Formula & Space group & System & Theory & Defect formation energy for a midgap Fermi level, minimized over the allowed atomic chemical potentials [eV] & Acceptor PL peak energy [eV] \\
\hline
LiPb3SiSe4Br3 & P63 & As_Se center & the study of a defect (r2SCAN, against HSE06's band edges, with one trapped carrier's self-interaction removed) & 0.65 & 1.69 \\